We ran r²SCAN+U on a (20-1) slab of monoclinic Ba2 O9 P2 V1 [No. 15] (top layer half a plane of Ba2O2, then OP, 2 O, VO, 2 O, OP, Ba2O2 and OP) and found that its surface energy is 0.67 J/m².
We ran HSE06 on a (100) slab of monoclinic Al4 B2 Co1 O10 [No. 14] (top layer half a plane of Co, then O, from the bulk band edges) and found that its ionization potential is 6.15 eV.
We ran r2SCAN on a neutral Al vacancy defect in orthorhombic Al4 Mg1 Ni1 [No. 51] (site 2f at 0.25 0.5 0.06, Al-rich) and found that its unrelaxed formation energy is 1.37 eV and its change of net moment is 0.0 μB.
We ran HSE06 on a (100) slab of orthorhombic La2 Mg1 S5 Zn1 [No. 36] (top layer La2 Mg1 S5 Zn1, then La2 Mg1 S5 Zn1, from the bulk band edges) and found that its ionization potential is 5.43 eV.